a shorted capacitor of polar (Pca21) Hf0.5Zr0.5O2 (001) between W(110) electrodes, 10 cation planes thick, ordered alloy, bcc W strained to fit the film, abrupt single-domain model, polarization counted from cubic fluorite | RPBE on r2SCAN+rVV10 geometries (remark: the same calculation in HSE06 missed its lab check) | φ$_{Bn}$ at the interface where P points from the electrode into the film: 1.37 eV | electron barrier height for polarization directed toward the interface: 1.71 eV | Schottky barrier for holes Φ$_{Bp}$ (P away from the contact): 2.79 eV | depth of the valence-band maximum below the electrode Fermi level (P toward the interface): 2.45 eV